Simulation summary

DFT (PBE) run on hexagonal SnGe [P6_3mc], at 6 GPa finished: ΔH relative to the zinc blende (B3) phase = 14.74 meV atom⁻¹